First-principles data

At the PBEsol on r2SCAN geometries level, the recoil ejection of H from the surface of H/Si0.5Ge0.5(100)-(2×1) (1 H per dimer atom) + HCl (0.8 nm⁻²) (outward normal impulse on the hydrogen atom, bound to 1 surface germanium atom and recessed 0.41 Å from the highest atom, 1.22 nm² simulation cell at 0 K) (remark: not checked against measurements) shows a vertical dissociation energy for removing a neutral hydrogen atom at fixed geometry of 3.17 eV.

At the PBEsol on r2SCAN geometries level, the recoil ejection of N from the surface of initially adsorbate-free Cu(111) slab with N added at an areal density of 13.7 nm⁻² (N knocked outward at 0° to the surface normal, no atom higher, 4 N-Cu bonds to the substrate, 0.66 nm² supercell at 0 K) (remark: the same calculation in r2SCAN missed its lab check on differences between elements' cohesive energies) shows a vertical dissociation energy for removing a neutral nitrogen atom at fixed geometry of 6.47 eV.

According to DFT (r2SCAN), the recoil ejection of Al2Cl6 from the surface of initially adsorbate-free Al(111) slab with Cl added at an areal density of 14.5 nm⁻² (COM kick to Al2Cl6 along the outward normal, 1 Al-Cl bond to slab, group's Al at depth 1.21 Å from topmost atom, A_cell = 0.83 nm², T = 0 K) (remark: this method missed its lab check on differences between elements' cohesive energies) has a neutral Al2Cl6 removal energy at frozen geometry of 2.62 eV.

According to PBEsol on r2SCAN geometries, the recoil ejection of O from the surface of initially bare cubic TaN(100), then modified (added O: 5.2 per nm²) (kick along the outward normal to the O atom, which has 2 O-Ta bonds to the surface and is outermost, 0.77 nm² cell at 0 K) (remark: not checked against measurements) has a vertical dissociation energy for removing a neutral oxygen atom at fixed geometry of 8.55 eV.

According to r2SCAN+rVV10 on r2SCAN geometries, the recoil ejection of H from the surface of clean Si(100)-p(2×2) (buckled dimers) + 6.8 HF/nm² (outward normal impulse on the hydrogen atom, bound to 1 surface silicon atom and recessed 1.88 Å from the highest atom, 1.18 nm² simulation cell at 0 K) (remark: the same calculation in r2SCAN missed its lab check on differences between elements' cohesive energies) has a vertical dissociation energy for removing a neutral hydrogen atom at fixed geometry of 3.52 eV.

At the HSE06 on r2SCAN geometries level, the recoil ejection of SiF2(OH) from the surface of a-SiO2 with free OH (reconstructed) + 5.5 HF nm⁻² (COM kick to SiF2(OH) along the outward normal, 1 Si-O bond to slab, group's Si at depth 1.40 Å from topmost atom, A_cell = 1.45 nm², T = 0 K) (remark: not checked against measurements; a learned potential made the glass) shows a neutral SiF2(OH) removal energy at frozen geometry of 7.37 eV.

At the PBEsol on r2SCAN geometries level, the recoil ejection of HfCl from the surface of aminated monoclinic HfO2(001), with 3.8 bridging NH2 and 3.8 bridging OH per nm², then modified (NH2 replaced by Cl: 3.8 per nm²) (outward-normal kick to the whole HfCl group incl. shared ligands, 5 Hf-O and 1 Cl-Hf bonds to the surface, Hf 2.26 Å below the highest atom, 1.06 nm² cell, 0 K) (remark: not checked against measurements) shows a neutral HfCl removal energy at frozen geometry of 19.89 eV.

At the PBEsol on r2SCAN geometries level, the recoil ejection of Br from the surface of initially adsorbate-free Mo(110) slab with Br added at an areal density of 7.2 nm⁻² (Br knocked outward at 0° to the surface normal, no atom higher, 3 Br-Mo bonds to the substrate, 0.84 nm² supercell at 0 K) (remark: the same calculation in r2SCAN missed its lab check on differences between elements' cohesive energies) shows a vertical dissociation energy for removing a neutral bromine atom at fixed geometry of 4.01 eV.